DFT results

L12 Cu3Al [Pm-3m], neutral missing aluminum atom, Al-rich regime | DFT (r2SCAN) | unrelaxed E_form 1.83 eV | ΔM_tot 0.0 μB
Ti3SnO8 [Immm], neutral missing oxygen atom, 4j, frac. coords. 0.5 0 0.31, μ_O at the O-rich limit | DFT (r2SCAN) | unrelaxed E_form 5.48 eV | ΔM_tot 0.0 μB